Computed values

formula  symmetry  system  method  result
RhZr6Sb2  P31m, #157  -  r²SCAN  unit-cell parameter a 7.870 Å; c-axis length 3.656 Å
Ge3Si  P3, #143  substitutional Sb on the Si site (site 1 of 3), 11.1% Sb  r²SCAN  unit-cell parameter a 6.886 Å; c-axis length 6.573 Å; mean distance between the dopant and its 4 nearest neighbours 2.614 Å; ΔV_atom/V_atom 2.081 %